Al5NiFe4 (space group P4/mmm, #123) / GGA-PBEsol / E_form -0.4 eV/atom
Ti2BiNaO6 (space group C2/m, #12) / MACE-MPA-0 (machine-learned potential) / E_form -2.6 eV/atom